First-principles data

When the (110) surface plane of chalcopyrite TlAgTe$_2$ is calculated with r2SCAN+rVV10, the surface energy is 0.3 J/m2.
When ZrSn$_2$O$_6$ [Cmmm] (temperature: 300) is calculated with DFT (r2SCAN), the lattice thermal conductivity along c at 300 K by the Boltzmann equation in r2SCAN is 33.36 W/(m K).